bare α-Al2O3(1-102), surface Al atom (bonded to 5 O, and to O of the adsorbate; 0.2 Å below the adsorbate-free surface's top heavy atom) beside intact adsorbed MeOH, coverage 0.82 per nm² | PBEsol ΔSCF on r2SCAN+rVV10 geometries | ΔBE(Al 2p3/2) vs. the substrate peak: 0.11 eV
clean (10-10)-oriented AlN surface, surface Al atom (bonded to 3 N, and to O of the adsorbate; level with the adsorbate-free surface's top heavy atom; Al-N 1.78 to 1.91 Å, Al-adsorbate O 1.82 Å) beside intact adsorbed Mo(CO)6, coverage 1.08 per nm² | HSE06 ΔSCF on r2SCAN+rVV10 geometries (remark: its lab check passed, but had no case like this; a bond of the surface opens) | ΔBE(Al 2p3/2) vs. the substrate peak: 0.08 eV